GGA-PBEsol run on VMoWNbO8 (space group Pmmm) (remark: doubtful: the cell and its end members may not have kept one structure) finished: mixing enthalpy with respect to Pmmm VW2NbO8 and Pmmm VMo2NbO8 = 1.904 meV atom⁻¹